Within GGA-PBEsol, the (11-20) surface of Co5Cu (space group P-6m2) (4.9 Å film) is found to have a surface energy of 2.80 J/m².
Y₂Ni₂Se (10-11) (space group R-3m) (film thickness 13.4 Å) was studied in r²SCAN, where its surface energy equals 1.48 J/m².
Within SG4, ordered RbCl₀.₈I₀.₂ (110) (space group I4/mmm) (film thickness 10.1 Å) (remark: doubtful: it includes the strain energy of another functional's geometry) is found to have a surface energy of 0.06 J/m².
Within N12, RhAg₈ (001) (space group I4/mmm) (film thickness 4.1 Å) (remark: doubtful: it includes the strain energy of another functional's geometry) is found to have a surface energy of 1.10 J/m².
NaCd₄P₃ (11-20) (space group R-3m) (film thickness 10.8 Å) was studied in PBEsol+D3(BJ) (remark: doubtful: it includes the strain energy of another functional's geometry), where its surface energy equals 0.95 J/m².
Within r²SCAN, Fe₃Ga₂ (10-11) (space group R-3m) (film thickness 10.1 Å) (remark: doubtful: it includes the strain energy of another functional's geometry) is found to have a surface energy of 1.61 J/m².
A (110)-oriented surface of Mo₂C (dimolybdenum carbide) (space group Pbcn) (film thickness 11.1 Å) was studied in r2SCAN+SOC (remark: doubtful: it includes the strain energy of another functional's geometry), where its surface energy equals 2.99 J/m².
A (100)-oriented surface of AlAsO₄ (aluminium arsenate) (space group Cmmm) (film thickness 9.0 Å) was studied in HSE12 (remark: doubtful: it includes the strain energy of another functional's geometry), where its surface energy equals 2.90 J/m².
Within optB88-vdW, the (11-20) surface of MgLa2SnO6 (space group R-3) (8.5 Å film) (remark: doubtful: it includes the strain energy of another functional's geometry) is found to have a surface energy of 1.35 J/m².
Within optB86b-vdW, U₂RhC₂ (001) (space group I4/mmm) (film thickness 12.3 Å) (remark: doubtful: it includes the strain energy of another functional's geometry) is found to have a surface energy of 2.36 J/m².
Rh₂Cu₂Zn₃ (0001) (space group R-3m) (film thickness 18.1 Å) was studied in HSE (remark: doubtful: it includes the strain energy of another functional's geometry), where its surface energy equals 1.33 J/m².
Ga₂SiSe (110) (space group I-42d) (film thickness 10.0 Å) was studied in HISS (remark: doubtful: it includes the strain energy of another functional's geometry), where its surface energy equals 0.77 J/m².